r2SCAN with HSE06 band edges predicts that Sm on Nd's site in Ba2NdSbO6 (space group R-3) (in the growth that favours it most) (remark: further charges may be stable) has a ΔHf (EF = E_VBM + Eg/2) of 0.07 eV. r2SCAN+rVV10 with HSE06 band edges gives interstitial H in InAl3Sb4 (space group P-43m) (in the growth that favours it most) a ΔHf (EF = E_VBM + Eg/2) of 1.74 eV. r2SCAN with HSE06 band edges predicts that C(P) in defect zinc-blende Si3P4 (growth conditions giving the lowest defect formation energy) has a ΔHf (EF = E_VBM + Eg/2) of 2.08 eV. r2SCAN with HSE06 band edges gives Al(Sn) in Cu2HgSnS4 (space group #121) (growth conditions giving the lowest defect formation energy) a ΔHf (EF = E_VBM + Eg/2) of 0.48 eV. r2SCAN+rVV10 with HSE06 band edges gives Br on Se's site in GaSe (space group P-6m2) (site 2g at 0 0 0.35, in the growth that favours it most) a ΔHf (EF = E_VBM + Eg/2) of 1.08 eV. r2SCAN with HSE06 band edges gives interstitial H in BiRhSe (space group P213) (in the growth that favours it most) a ΔHf (EF = E_VBM + Eg/2) of 1.12 eV. r2SCAN with HSE06 band edges predicts that interstitial Ag in AgBS2 (space group R3c) (in the growth that favours it most) (remark: further charges may be stable) has a ΔHf (EF = E_VBM + Eg/2) of 1.27 eV. r2SCAN with HSE06 band edges gives Al(Zn) in ordered inverse spinel Zn2TiO4 (4a site, fractional coordinates 0, 0.24, 0, growth limit where the defect forms most readily) (remark: further charges may be stable) a ΔHf (EF = E_VBM + Eg/2) of -1.04 eV. r2SCAN+rVV10 with HSE06 band edges gives V(Te) in Hg2CdTe3 (space group #9) (4a site, fractional coordinates 0.37, 0.42, 0.12, growth limit where the defect forms most readily) (remark: further charges may be stable) a ΔHf (EF = E_VBM + Eg/2) of 1.18 eV. r2SCAN with HSE06 band edges gives Al(Hf) in HfS2 (space group #227) (growth conditions giving the lowest defect formation energy) a ΔHf (EF = E_VBM + Eg/2) of 1.01 eV. r2SCAN with HSE06 band edges gives Zr on Nd's site in KNaNdTaO5 (space group P4/nmm) (in the growth that favours it most) (remark: further charges may be stable) a ΔHf (EF = E_VBM + Eg/2) of 0.11 eV. r2SCAN with HSE06 band edges gives S vacancy in Zn4Se3S (space group P-43m) (in the growth that favours it most) (remark: further charges may be stable) a ΔHf (EF = E_VBM + Eg/2) of 1.73 eV.